hybrid DFT (HSE06) run on trigonal In3Al3PAs5 (P3m1) finished: theoretical max. energy gap near EF = 1.286 eV, theoretical electronic gap between occupied and empty levels = 1.286 eV
DFT (PBEsol) run on trigonal PbSn2SSe2 (P-3m1), (10-10)-oriented surface, 10.9 Å thin film finished: mean nearest-neighbour distance = 2.769 Å, vertical distance between the film's topmost and bottommost nuclei = 9.749 Å, shortest interatomic contact = 2.678 Å
DFT (PBEsol) run on tetragonal ordered Hf0.75Zr0.25O2 (P-4m2), neutral hafnium monovacancy (site 2 of 2), supercell of 48 atoms finished: theoretical max. energy gap near EF = 3.549 eV, theoretical electronic gap between occupied and empty levels = 0.141 eV
DFT (PBE) run on orthorhombic molybdenum tetraboride (MoB4) (Immm) finished: a-axis length = 2.961 Å, lattice constant b = 4.979 Å, unit-cell edge length c = 5.775 Å
DFT (PBEsol) run on trigonal GaAlNAs (P3m1), (11-20)-oriented surface, 7.0 Å thin film finished: ionization potential = 4.90 eV
DFT (PBE) run on monoclinic HfZr4TaNbN7 (Cm) finished: volume = 11.7 Å^3/atom
DFT (r2SCAN) run on rhombohedral sodium yttrium chloride (Na3YCl6) (R-3) finished: theoretical min. direct gap = 6.030 eV
vdW-DF run on monoclinic In4Te2SeS (Pm), nanosheet, 2-layer (remark: doubtful) finished: electron affinity (EA) = 4.12 eV
DFT (r2SCAN) run on zinc-blende iron mononitride, (110)-oriented surface, 7.5 Å thin film finished: electronic DOS in a window of about ±0.2 eV centered on the Fermi energy = 0.517 states/eV per atom
DFT (PBEsol) run on monoclinic Hf5ZrAl2N2 (Cm) finished: enthalpy of formation = -1.06 eV/atom
DFT (r2SCAN) run on tetragonal magnesium chromate (MgCrO4) (I41/amd), (110)-oriented surface, 9.4 Å thin film (remark: doubtful) finished: mean nearest-neighbour distance = 1.725 Å, vertical distance between the film's topmost and bottommost nuclei = 8.948 Å, shortest interatomic contact = 1.657 Å
MACE-MPA-0 (machine-learned potential) run on Zn2SSe (P-4m2), Bi substituting for Se, under -0.8% of biaxial strain in the (001) plane, 1 in 8 finished: substitution energy E_sub = 2.75 eV
PET-OMat-S (machine-learned potential) run on D019 YAl3 (P63/mmc), neutral Y vacancy, 24-atom cell, Al-rich finished: formation energy = 1.21 eV
PET-OMAD-S (machine-learned potential) run on trigonal Ag2CuAl3 (P3m1), neutral copper monovacancy, 24-atom simulation cell, with respect to the elemental phases finished: formation energy = 0.87 eV
MACE-MPA-0 (machine-learned potential) run on monoclinic Pt3PdSi4 (Pm), cobalt incorporated on the palladium sublattice, 1/4 substitution finished: substitution energy E_sub = 0.06 eV
DFT (PBEsol) run on InAlS3 (R3c) finished: static relative permittivity = 18.1